crystal & space group & case & functional & remark & result \\
\hline
α-Al2O3 & R-3c & Ga on Al's site next to interstitial Cu, charge +1 & r2SCAN meta-GGA & such values missed their lab check, which had only other elements & initial-state Al 2p binding-energy shift from the perfect crystal (one atom 0.2 Å from the defect's centre) 0.60 eV; initial-state Al 2p binding-energy shift from the perfect crystal (one atom 4.6 Å from the defect's centre) 0.58 eV \\
wurtzite AlN & P63mc & Ge on Al's site next to Si on Al's site, charge 0 & r2SCAN meta-GGA & such values missed their lab check, which had only other elements & initial-state Al 2p binding-energy shift from the perfect crystal (one atom 2.6 Å from the defect's centre) 0.03 eV; initial-state Al 2p binding-energy shift from the perfect crystal (mean over 2 atoms 3.4 Å from the defect's centre) 0.33 eV; initial-state Al 2p binding-energy shift from the perfect crystal (one atom 3.5 Å from the defect's centre) 0.08 eV; initial-state Al 2p binding-energy shift from the perfect crystal (mean over 2 atoms 4.1 Å from the defect's centre, the lower in value of 2 sorts there) 0.01 eV; initial-state Al 2p binding-energy shift from the perfect crystal (mean over 2 atoms 4.1 Å from the defect's centre, the higher in value of 2 sorts there) 0.32 eV; initial-state Al 2p binding-energy shift from the perfect crystal (mean over 2 atoms 4.4 Å from the defect's centre) -0.03 eV \\